Computed values

When PdHfSe2S2 (P-3m1, #164) (temperature: 300) is calculated with Boltzmann equation in PET-MAD, on a structure that the potential relaxed and DFT didn't, the mean lattice thermal conductivity κ_L at 300 K (BTE, machine learning potential) is 17.12 W/(m·K), the lattice thermal conductivity along the most conductive direction at 300 K from the Boltzmann transport equation with a machine-learned potential is 25.44 W/(m·K), the lattice thermal conductivity along the least conductive direction at 300 K (BTE, machine-learned potential) is 0.49 W/(m·K), the highest-to-lowest directional ratio of lattice thermal conductivity κ_l at 300 K obtained by solving the BTE with a machine learning potential (MLP) is 51.78, the directionally averaged lattice thermal conductivity κ_L of the isotopically pure crystal at 300 K from the phonon BTE with an ML potential is 17.85 W/(m·K) and the avg. phonon linewidth/frequency (300 K, BTE, ML potential) is 1.3 %. When ordered ZnSn0.5Ge0.5N2 (I-4, #82) (temperature: 300) is calculated with Boltzmann equation in PET-MAD, on a structure that the potential relaxed and DFT didn't, the mean lattice thermal conductivity κ_L at 300 K (BTE, machine learning potential) is 44.06 W/(m·K), the lattice thermal conductivity along the most conductive direction at 300 K from the Boltzmann transport equation with a machine-learned potential is 45.17 W/(m·K), the lattice thermal conductivity along the least conductive direction at 300 K (BTE, machine-learned potential) is 43.5 W/(m·K), the highest-to-lowest directional ratio of lattice thermal conductivity κ_l at 300 K obtained by solving the BTE with a machine learning potential (MLP) is 1.04, the directionally averaged lattice thermal conductivity κ_L of the isotopically pure crystal at 300 K from the phonon BTE with an ML potential is 47.89 W/(m·K) and the avg. phonon linewidth/frequency (300 K, BTE, ML potential) is 0.7 %. We ran Boltzmann equation in PET-MAD, on a structure that the potential relaxed and DFT didn't on the hafnium platinum silicide HfPtSi (F-43m, #216) (temperature: 300) and found that its mean lattice thermal conductivity κ_L at 300 K (BTE, machine learning potential) is 29.07 W/(m·K), its lattice thermal conductivity along the most conductive direction at 300 K from the Boltzmann transport equation with a machine-learned potential is 29.07 W/(m·K), its lattice thermal conductivity along the least conductive direction at 300 K (BTE, machine-learned potential) is 29.07 W/(m·K), its highest-to-lowest directional ratio of lattice thermal conductivity κ_l at 300 K obtained by solving the BTE with a machine learning potential (MLP) is 1.00, its directionally averaged lattice thermal conductivity κ_L of the isotopically pure crystal at 300 K from the phonon BTE with an ML potential is 30.33 W/(m·K) and its avg. phonon linewidth/frequency (300 K, BTE, ML potential) is 0.2 %. We ran Boltzmann equation in PET-MAD, on a structure that the potential relaxed and DFT didn't on CaBeAsF (R-3m) (temperature: 300) and found that its mean lattice thermal conductivity κ_L at 300 K (BTE, machine learning potential) is 11.91 W/(m·K), its lattice thermal conductivity along the most conductive direction at 300 K from the Boltzmann transport equation with a machine-learned potential is 13.94 W/(m·K), its lattice thermal conductivity along the least conductive direction at 300 K (BTE, machine-learned potential) is 7.85 W/(m·K), its highest-to-lowest directional ratio of lattice thermal conductivity κ_l at 300 K obtained by solving the BTE with a machine learning potential (MLP) is 1.77, its directionally averaged lattice thermal conductivity κ_L of the isotopically pure crystal at 300 K from the phonon BTE with an ML potential is 12.00 W/(m·K) and its avg. phonon linewidth/frequency (300 K, BTE, ML potential) is 1.2 %. We ran Boltzmann equation in PET-MAD, on a structure that the potential relaxed and DFT didn't on Zn2TiGeN4 (I-4) (temperature: 300) and found that its mean lattice thermal conductivity κ_L at 300 K (BTE, machine learning potential) is 44.45 W/(m·K), its lattice thermal conductivity along the most conductive direction at 300 K from the Boltzmann transport equation with a machine-learned potential is 45.39 W/(m·K), its lattice thermal conductivity along the least conductive direction at 300 K (BTE, machine-learned potential) is 43.98 W/(m·K), its highest-to-lowest directional ratio of lattice thermal conductivity κ_l at 300 K obtained by solving the BTE with a machine learning potential (MLP) is 1.03, its directionally averaged lattice thermal conductivity κ_L of the isotopically pure crystal at 300 K from the phonon BTE with an ML potential is 47.46 W/(m·K) and its avg. phonon linewidth/frequency (300 K, BTE, ML potential) is 0.8 %. When Lu2O2Te (I4/mmm, #139) (temperature: 300) is calculated with Boltzmann equation in PET-MAD, on a structure that the potential relaxed and DFT didn't, the mean lattice thermal conductivity κ_L at 300 K (BTE, machine learning potential) is 10.46 W/(m·K), the lattice thermal conductivity along the most conductive direction at 300 K from the Boltzmann transport equation with a machine-learned potential is 13.82 W/(m·K), the lattice thermal conductivity along the least conductive direction at 300 K (BTE, machine-learned potential) is 3.75 W/(m·K), the highest-to-lowest directional ratio of lattice thermal conductivity κ_l at 300 K obtained by solving the BTE with a machine learning potential (MLP) is 3.69, the directionally averaged lattice thermal conductivity κ_L of the isotopically pure crystal at 300 K from the phonon BTE with an ML potential is 10.61 W/(m·K) and the avg. phonon linewidth/frequency (300 K, BTE, ML potential) is 1.1 %. We ran Boltzmann equation in PET-MAD, on a structure that the potential relaxed and DFT didn't on AgCu2PSe3S (Pmn21) (temperature: 300) and found that its mean lattice thermal conductivity κ_L at 300 K (BTE, machine learning potential) is 0.55 W/(m·K), its lattice thermal conductivity along the most conductive direction at 300 K from the Boltzmann transport equation with a machine-learned potential is 0.63 W/(m·K), its lattice thermal conductivity along the least conductive direction at 300 K (BTE, machine-learned potential) is 0.47 W/(m·K), its highest-to-lowest directional ratio of lattice thermal conductivity κ_l at 300 K obtained by solving the BTE with a machine learning potential (MLP) is 1.33, its directionally averaged lattice thermal conductivity κ_L of the isotopically pure crystal at 300 K from the phonon BTE with an ML potential is 0.55 W/(m·K) and its avg. phonon linewidth/frequency (300 K, BTE, ML potential) is 7.7 %. When the sodium cadmium antimonide NaCdSb (P63mc, #186) (temperature: 300) is calculated with Boltzmann equation in PET-MAD, on a structure that the potential relaxed and DFT didn't, the mean lattice thermal conductivity κ_L at 300 K (BTE, machine learning potential) is 1.66 W/(m·K), the lattice thermal conductivity along the most conductive direction at 300 K from the Boltzmann transport equation with a machine-learned potential is 1.76 W/(m·K), the lattice thermal conductivity along the least conductive direction at 300 K (BTE, machine-learned potential) is 1.61 W/(m·K), the highest-to-lowest directional ratio of lattice thermal conductivity κ_l at 300 K obtained by solving the BTE with a machine learning potential (MLP) is 1.09, the directionally averaged lattice thermal conductivity κ_L of the isotopically pure crystal at 300 K from the phonon BTE with an ML potential is 1.67 W/(m·K) and the avg. phonon linewidth/frequency (300 K, BTE, ML potential) is 3.4 %. We ran Boltzmann equation in PET-MAD, on a structure that the potential relaxed and DFT didn't on AcBr2F (P21/m, #11) (temperature: 300) and found that its mean lattice thermal conductivity κ_L at 300 K (BTE, machine learning potential) is 1.43 W/(m·K), its lattice thermal conductivity along the most conductive direction at 300 K from the Boltzmann transport equation with a machine-learned potential is 1.96 W/(m·K), its lattice thermal conductivity along the least conductive direction at 300 K (BTE, machine-learned potential) is 1.00 W/(m·K), its highest-to-lowest directional ratio of lattice thermal conductivity κ_l at 300 K obtained by solving the BTE with a machine learning potential (MLP) is 1.96, its directionally averaged lattice thermal conductivity κ_L of the isotopically pure crystal at 300 K from the phonon BTE with an ML potential is 1.43 W/(m·K) and its avg. phonon linewidth/frequency (300 K, BTE, ML potential) is 2.7 %. We ran Boltzmann equation in PET-MAD (on a structure that the potential relaxed and DFT didn't) on the zinc indium telluride Zn2In2Te5 (Imm2, #44) (temperature: 300, grain: 50) and found that its mean lattice thermal conductivity κ_L at 300 K (BTE, machine learning potential) is 2.70 W/(m·K), its lattice thermal conductivity along the most conductive direction at 300 K from the Boltzmann transport equation with a machine-learned potential is 4.00 W/(m·K), its lattice thermal conductivity along the least conductive direction at 300 K (BTE, machine-learned potential) is 1.70 W/(m·K), its highest-to-lowest directional ratio of lattice thermal conductivity κ_l at 300 K obtained by solving the BTE with a machine learning potential (MLP) is 2.30, its directionally averaged lattice thermal conductivity κ_L of the isotopically pure crystal at 300 K from the phonon BTE with an ML potential is 2.80 W/(m·K) and its avg. phonon linewidth/frequency (300 K, BTE, ML potential) is 1.2 %. When Th2N2S (P-3m1, #164) (temperature: 300) is calculated with Boltzmann equation in PET-MAD, on a structure that the potential relaxed and DFT didn't, the mean lattice thermal conductivity κ_L at 300 K (BTE, machine learning potential) is 16.05 W/(m·K), the lattice thermal conductivity along the most conductive direction at 300 K from the Boltzmann transport equation with a machine-learned potential is 17.70 W/(m·K), the lattice thermal conductivity along the least conductive direction at 300 K (BTE, machine-learned potential) is 12.75 W/(m·K), the highest-to-lowest directional ratio of lattice thermal conductivity κ_l at 300 K obtained by solving the BTE with a machine learning potential (MLP) is 1.39, the directionally averaged lattice thermal conductivity κ_L of the isotopically pure crystal at 300 K from the phonon BTE with an ML potential is 16.09 W/(m·K) and the avg. phonon linewidth/frequency (300 K, BTE, ML potential) is 0.8 %. We ran Boltzmann equation in PET-MAD, on a structure that the potential relaxed and DFT didn't on barium gallate (Ama2, #40) (temperature: 300) and found that its mean lattice thermal conductivity κ_L at 300 K (BTE, machine learning potential) is 1.70 W/(m·K), its lattice thermal conductivity along the most conductive direction at 300 K from the Boltzmann transport equation with a machine-learned potential is 1.92 W/(m·K), its lattice thermal conductivity along the least conductive direction at 300 K (BTE, machine-learned potential) is 1.46 W/(m·K), its highest-to-lowest directional ratio of lattice thermal conductivity κ_l at 300 K obtained by solving the BTE with a machine learning potential (MLP) is 1.32, its directionally averaged lattice thermal conductivity κ_L of the isotopically pure crystal at 300 K from the phonon BTE with an ML potential is 1.70 W/(m·K) and its avg. phonon linewidth/frequency (300 K, BTE, ML potential) is 4.8 %. When the rubidium lutetium oxide RbLuO2 (R-3m, #166) (temperature: 300) is calculated with Boltzmann equation in PET-MAD, on a structure that the potential relaxed and DFT didn't, the mean lattice thermal conductivity κ_L at 300 K (BTE, machine learning potential) is 9.33 W/(m·K), the lattice thermal conductivity along the most conductive direction at 300 K from the Boltzmann transport equation with a machine-learned potential is 11.17 W/(m·K), the lattice thermal conductivity along the least conductive direction at 300 K (BTE, machine-learned potential) is 5.66 W/(m·K), the highest-to-lowest directional ratio of lattice thermal conductivity κ_l at 300 K obtained by solving the BTE with a machine learning potential (MLP) is 1.97, the directionally averaged lattice thermal conductivity κ_L of the isotopically pure crystal at 300 K from the phonon BTE with an ML potential is 9.41 W/(m·K) and the avg. phonon linewidth/frequency (300 K, BTE, ML potential) is 1.9 %. When Rb4ThO4 (C2/m) (temperature: 300) is calculated with Boltzmann equation in PET-OMat, on a structure that the potential relaxed and DFT didn't, the mean lattice thermal conductivity κ_L at 300 K (BTE, machine learning potential) is 1.59 W/(m·K), the lattice thermal conductivity along the most conductive direction at 300 K from the Boltzmann transport equation with a machine-learned potential is 2.81 W/(m·K), the lattice thermal conductivity along the least conductive direction at 300 K (BTE, machine-learned potential) is 0.81 W/(m·K), the highest-to-lowest directional ratio of lattice thermal conductivity κ_l at 300 K obtained by solving the BTE with a machine learning potential (MLP) is 3.49, the directionally averaged lattice thermal conductivity κ_L of the isotopically pure crystal at 300 K from the phonon BTE with an ML potential is 1.59 W/(m·K) and the avg. phonon linewidth/frequency (300 K, BTE, ML potential) is 4.7 %. When RhPS (P213, #198) (temperature: 300) is calculated with Boltzmann equation in PET-MAD, on a structure that the potential relaxed and DFT didn't, the mean lattice thermal conductivity κ_L at 300 K (BTE, machine learning potential) is 38.88 W/(m·K), the lattice thermal conductivity along the most conductive direction at 300 K from the Boltzmann transport equation with a machine-learned potential is 38.88 W/(m·K), the lattice thermal conductivity along the least conductive direction at 300 K (BTE, machine-learned potential) is 38.88 W/(m·K), the highest-to-lowest directional ratio of lattice thermal conductivity κ_l at 300 K obtained by solving the BTE with a machine learning potential (MLP) is 1.00, the directionally averaged lattice thermal conductivity κ_L of the isotopically pure crystal at 300 K from the phonon BTE with an ML potential is 39.25 W/(m·K) and the avg. phonon linewidth/frequency (300 K, BTE, ML potential) is 0.3 %. When LaGaGeI (R-3m, #166) (temperature: 300) is calculated with Boltzmann equation in PET-MAD, on a structure that the potential relaxed and DFT didn't, the mean lattice thermal conductivity κ_L at 300 K (BTE, machine learning potential) is 4.06 W/(m·K), the directionally averaged lattice thermal conductivity κ_L of the isotopically pure crystal at 300 K from the phonon BTE with an ML potential is 4.09 W/(m·K), the avg. phonon linewidth/frequency (300 K, BTE, ML potential) is 1.2 %, the MLIP-BTE fraction of phonon thermal conductivity arising from intermode tunneling at 300 K is 1 % and the Λ_50 at 300 K (phonon BTE, MLIP) is 55.2 nm. We ran Boltzmann equation in PET-MAD, on a structure that the potential relaxed and DFT didn't on KYS2 (R-3m) (temperature: 300) and found that its mean lattice thermal conductivity κ_L at 300 K (BTE, machine learning potential) is 5.52 W/(m·K), its lattice thermal conductivity along the most conductive direction at 300 K from the Boltzmann transport equation with a machine-learned potential is 6.50 W/(m·K), its lattice thermal conductivity along the least conductive direction at 300 K (BTE, machine-learned potential) is 3.57 W/(m·K), its highest-to-lowest directional ratio of lattice thermal conductivity κ_l at 300 K obtained by solving the BTE with a machine learning potential (MLP) is 1.82, its directionally averaged lattice thermal conductivity κ_L of the isotopically pure crystal at 300 K from the phonon BTE with an ML potential is 5.57 W/(m·K) and its avg. phonon linewidth/frequency (300 K, BTE, ML potential) is 1.3 %. When the potassium copper phosphide K2CuP (Cmcm, #63) (temperature: 300) is calculated with Boltzmann equation in PET-MAD, on a structure that the potential relaxed and DFT didn't, the mean lattice thermal conductivity κ_L at 300 K (BTE, machine learning potential) is 1.35 W/(m·K), the lattice thermal conductivity along the most conductive direction at 300 K from the Boltzmann transport equation with a machine-learned potential is 1.48 W/(m·K), the lattice thermal conductivity along the least conductive direction at 300 K (BTE, machine-learned potential) is 1.22 W/(m·K), the highest-to-lowest directional ratio of lattice thermal conductivity κ_l at 300 K obtained by solving the BTE with a machine learning potential (MLP) is 1.21, the directionally averaged lattice thermal conductivity κ_L of the isotopically pure crystal at 300 K from the phonon BTE with an ML potential is 1.36 W/(m·K) and the avg. phonon linewidth/frequency (300 K, BTE, ML potential) is 4.4 %. When the aluminum tungsten oxide AlWO4 (Immm, #71) (temperature: 300) is calculated with Boltzmann equation in PET-MAD, on a structure that the potential relaxed and DFT didn't, the mean lattice thermal conductivity κ_L at 300 K (BTE, machine learning potential) is 20.82 W/(m·K), the lattice thermal conductivity along the most conductive direction at 300 K from the Boltzmann transport equation with a machine-learned potential is 27.51 W/(m·K), the lattice thermal conductivity along the least conductive direction at 300 K (BTE, machine-learned potential) is 12.14 W/(m·K), the highest-to-lowest directional ratio of lattice thermal conductivity κ_l at 300 K obtained by solving the BTE with a machine learning potential (MLP) is 2.27, the directionally averaged lattice thermal conductivity κ_L of the isotopically pure crystal at 300 K from the phonon BTE with an ML potential is 20.97 W/(m·K) and the avg. phonon linewidth/frequency (300 K, BTE, ML potential) is 1.3 %. When TlP2N3F2 (Fdd2, #43) (temperature: 300) is calculated with Boltzmann equation in PET-OMAD, on a structure that the potential relaxed and DFT didn't, the mean lattice thermal conductivity κ_L at 300 K (BTE, machine learning potential) is 1.75 W/(m·K), the lattice thermal conductivity along the most conductive direction at 300 K from the Boltzmann transport equation with a machine-learned potential is 2.10 W/(m·K), the lattice thermal conductivity along the least conductive direction at 300 K (BTE, machine-learned potential) is 1.45 W/(m·K), the highest-to-lowest directional ratio of lattice thermal conductivity κ_l at 300 K obtained by solving the BTE with a machine learning potential (MLP) is 1.44, the directionally averaged lattice thermal conductivity κ_L of the isotopically pure crystal at 300 K from the phonon BTE with an ML potential is 1.75 W/(m·K) and the avg. phonon linewidth/frequency (300 K, BTE, ML potential) is 3.7 %. When the calcium cobalt oxide CaCo2O4 (P2/m, #10) (temperature: 300) is calculated with Boltzmann equation in PET-MAD, on a structure that the potential relaxed and DFT didn't, the mean lattice thermal conductivity κ_L at 300 K (BTE, machine learning potential) is 22.10 W/(m·K), the lattice thermal conductivity along the most conductive direction at 300 K from the Boltzmann transport equation with a machine-learned potential is 30.70 W/(m·K), the lattice thermal conductivity along the least conductive direction at 300 K (BTE, machine-learned potential) is 10 W/(m·K), the highest-to-lowest directional ratio of lattice thermal conductivity κ_l at 300 K obtained by solving the BTE with a machine learning potential (MLP) is 3.07, the directionally averaged lattice thermal conductivity κ_L of the isotopically pure crystal at 300 K from the phonon BTE with an ML potential is 22.32 W/(m·K) and the avg. phonon linewidth/frequency (300 K, BTE, ML potential) is 1.0 %. We ran Boltzmann equation in PET-OMat, on a structure that the potential relaxed and DFT didn't on the thallium uranium oxide Tl6UO12 (R-3, #148) (temperature: 300) and found that its mean lattice thermal conductivity κ_L at 300 K (BTE, machine learning potential) is 1.63 W/(m·K), its lattice thermal conductivity along the most conductive direction at 300 K from the Boltzmann transport equation with a machine-learned potential is 1.95 W/(m·K), its lattice thermal conductivity along the least conductive direction at 300 K (BTE, machine-learned potential) is 1.47 W/(m·K), its highest-to-lowest directional ratio of lattice thermal conductivity κ_l at 300 K obtained by solving the BTE with a machine learning potential (MLP) is 1.33, its directionally averaged lattice thermal conductivity κ_L of the isotopically pure crystal at 300 K from the phonon BTE with an ML potential is 1.63 W/(m·K) and its avg. phonon linewidth/frequency (300 K, BTE, ML potential) is 6.5 %. When lanthanum niobate (C2/c, #15) (temperature: 300) is calculated with Boltzmann equation in PET-MAD, on a structure that the potential relaxed and DFT didn't, the mean lattice thermal conductivity κ_L at 300 K (BTE, machine learning potential) is 3.19 W/(m·K), the lattice thermal conductivity along the most conductive direction at 300 K from the Boltzmann transport equation with a machine-learned potential is 3.87 W/(m·K), the lattice thermal conductivity along the least conductive direction at 300 K (BTE, machine-learned potential) is 2.38 W/(m·K), the highest-to-lowest directional ratio of lattice thermal conductivity κ_l at 300 K obtained by solving the BTE with a machine learning potential (MLP) is 1.63, the directionally averaged lattice thermal conductivity κ_L of the isotopically pure crystal at 300 K from the phonon BTE with an ML potential is 3.19 W/(m·K) and the avg. phonon linewidth/frequency (300 K, BTE, ML potential) is 3.1 %. We ran Boltzmann equation in PET-MAD (on a structure that the potential relaxed and DFT didn't) on TiRuTe (F-43m) (temperature: 300) and found that its mean lattice thermal conductivity κ_L at 300 K (BTE, machine learning potential) is 18.60 W/(m·K), its lattice thermal conductivity along the most conductive direction at 300 K from the Boltzmann transport equation with a machine-learned potential is 18.60 W/(m·K), its lattice thermal conductivity along the least conductive direction at 300 K (BTE, machine-learned potential) is 18.6 W/(m·K), its highest-to-lowest directional ratio of lattice thermal conductivity κ_l at 300 K obtained by solving the BTE with a machine learning potential (MLP) is 1.00, its directionally averaged lattice thermal conductivity κ_L of the isotopically pure crystal at 300 K from the phonon BTE with an ML potential is 19.70 W/(m·K) and its avg. phonon linewidth/frequency (300 K, BTE, ML potential) is 0.3 %. We ran Boltzmann equation in PET-OMat, on a structure that the potential relaxed and DFT didn't on the strontium cobalt platinum oxide SrCo2PtO6 (C2/m, #12) (temperature: 300) and found that its mean lattice thermal conductivity κ_L at 300 K (BTE, machine learning potential) is 13.42 W/(m·K), its lattice thermal conductivity along the most conductive direction at 300 K from the Boltzmann transport equation with a machine-learned potential is 20.07 W/(m·K), its lattice thermal conductivity along the least conductive direction at 300 K (BTE, machine-learned potential) is 3.82 W/(m·K), its highest-to-lowest directional ratio of lattice thermal conductivity κ_l at 300 K obtained by solving the BTE with a machine learning potential (MLP) is 5.26, its directionally averaged lattice thermal conductivity κ_L of the isotopically pure crystal at 300 K from the phonon BTE with an ML potential is 13.49 W/(m·K) and its avg. phonon linewidth/frequency (300 K, BTE, ML potential) is 0.8 %. We ran Boltzmann equation in PET-MAD (on a structure that the potential relaxed and DFT didn't) on α-sodium aluminate (R-3m, #166) (temperature: 300) and found that its mean lattice thermal conductivity κ_L at 300 K (BTE, machine learning potential) is 21.60 W/(m·K), its lattice thermal conductivity along the most conductive direction at 300 K from the Boltzmann transport equation with a machine-learned potential is 26.30 W/(m·K), its lattice thermal conductivity along the least conductive direction at 300 K (BTE, machine-learned potential) is 12.2 W/(m·K), its highest-to-lowest directional ratio of lattice thermal conductivity κ_l at 300 K obtained by solving the BTE with a machine learning potential (MLP) is 2.16, its directionally averaged lattice thermal conductivity κ_L of the isotopically pure crystal at 300 K from the phonon BTE with an ML potential is 21.60 W/(m·K) and its avg. phonon linewidth/frequency (300 K, BTE, ML potential) is 1.1 %. When ThSi2As4 (Cccm, #66) (temperature: 300, grain: 50) is calculated with Boltzmann equation in PET-MAD, on a structure that the potential relaxed and DFT didn't, the mean lattice thermal conductivity κ_L at 300 K (BTE, machine learning potential) is 5.84 W/(m·K), the lattice thermal conductivity along the most conductive direction at 300 K from the Boltzmann transport equation with a machine-learned potential is 5.95 W/(m·K), the lattice thermal conductivity along the least conductive direction at 300 K (BTE, machine-learned potential) is 5.67 W/(m·K), the highest-to-lowest directional ratio of lattice thermal conductivity κ_l at 300 K obtained by solving the BTE with a machine learning potential (MLP) is 1.05, the directionally averaged lattice thermal conductivity κ_L of the isotopically pure crystal at 300 K from the phonon BTE with an ML potential is 5.86 W/(m·K) and the avg. phonon linewidth/frequency (300 K, BTE, ML potential) is 0.8 %. When TlSc2Ga3O9 (P63cm) (temperature: 300) is calculated with Boltzmann equation in PET-MAD, on a structure that the potential relaxed and DFT didn't, the mean lattice thermal conductivity κ_L at 300 K (BTE, machine learning potential) is 6.00 W/(m·K), the directionally averaged lattice thermal conductivity κ_L of the isotopically pure crystal at 300 K from the phonon BTE with an ML potential is 6.08 W/(m·K), the avg. phonon linewidth/frequency (300 K, BTE, ML potential) is 2.7 %, the MLIP-BTE fraction of phonon thermal conductivity arising from intermode tunneling at 300 K is 9 %, the MLIP-BTE ratio of four-phonon to total scattering for heat-conducting modes at T = 300 K is 8 % and the Λ_50 at 300 K (phonon BTE, MLIP) is 52.9 nm. When ordered PtSe0.5S0.5 (P-4m2, #115) (temperature: 300) is calculated with Boltzmann equation in PET-MAD, on a structure that the potential relaxed and DFT didn't, the mean lattice thermal conductivity κ_L at 300 K (BTE, machine learning potential) is 47.01 W/(m·K), the lattice thermal conductivity along the most conductive direction at 300 K from the Boltzmann transport equation with a machine-learned potential is 50.68 W/(m·K), the lattice thermal conductivity along the least conductive direction at 300 K (BTE, machine-learned potential) is 39.68 W/(m·K), the highest-to-lowest directional ratio of lattice thermal conductivity κ_l at 300 K obtained by solving the BTE with a machine learning potential (MLP) is 1.28, the directionally averaged lattice thermal conductivity κ_L of the isotopically pure crystal at 300 K from the phonon BTE with an ML potential is 48.04 W/(m·K) and the avg. phonon linewidth/frequency (300 K, BTE, ML potential) is 0.3 %. We ran Boltzmann equation in PET-MAD, on a structure that the potential relaxed and DFT didn't on RbBiSe2 (R-3m) (temperature: 300) and found that its mean lattice thermal conductivity κ_L at 300 K (BTE, machine learning potential) is 1.21 W/(m·K), its lattice thermal conductivity along the most conductive direction at 300 K from the Boltzmann transport equation with a machine-learned potential is 1.32 W/(m·K), its lattice thermal conductivity along the least conductive direction at 300 K (BTE, machine-learned potential) is 1.00 W/(m·K), its highest-to-lowest directional ratio of lattice thermal conductivity κ_l at 300 K obtained by solving the BTE with a machine learning potential (MLP) is 1.31, its directionally averaged lattice thermal conductivity κ_L of the isotopically pure crystal at 300 K from the phonon BTE with an ML potential is 1.22 W/(m·K) and its avg. phonon linewidth/frequency (300 K, BTE, ML potential) is 6.9 %. When the potassium indium silicide KInSi (P-6m2, #187) (temperature: 300, grain: 50) is calculated with Boltzmann equation in PET-MAD, on a structure that the potential relaxed and DFT didn't, the mean lattice thermal conductivity κ_L at 300 K (BTE, machine learning potential) is 5.23 W/(m·K), the lattice thermal conductivity along the most conductive direction at 300 K from the Boltzmann transport equation with a machine-learned potential is 7.13 W/(m·K), the lattice thermal conductivity along the least conductive direction at 300 K (BTE, machine-learned potential) is 1.42 W/(m·K), the highest-to-lowest directional ratio of lattice thermal conductivity κ_l at 300 K obtained by solving the BTE with a machine learning potential (MLP) is 5.04, the directionally averaged lattice thermal conductivity κ_L of the isotopically pure crystal at 300 K from the phonon BTE with an ML potential is 5.29 W/(m·K) and the avg. phonon linewidth/frequency (300 K, BTE, ML potential) is 1.4 %. We ran Boltzmann equation in PET-MAD, on a structure that the potential relaxed and DFT didn't on ordered LaOBr0.5Cl0.5 (P4mm, #99) (temperature: 300) and found that its mean lattice thermal conductivity κ_L at 300 K (BTE, machine learning potential) is 4.89 W/(m·K), its lattice thermal conductivity along the most conductive direction at 300 K from the Boltzmann transport equation with a machine-learned potential is 6.65 W/(m·K), its lattice thermal conductivity along the least conductive direction at 300 K (BTE, machine-learned potential) is 1.36 W/(m·K), its highest-to-lowest directional ratio of lattice thermal conductivity κ_l at 300 K obtained by solving the BTE with a machine learning potential (MLP) is 4.87, its directionally averaged lattice thermal conductivity κ_L of the isotopically pure crystal at 300 K from the phonon BTE with an ML potential is 4.92 W/(m·K) and its avg. phonon linewidth/frequency (300 K, BTE, ML potential) is 1.7 %.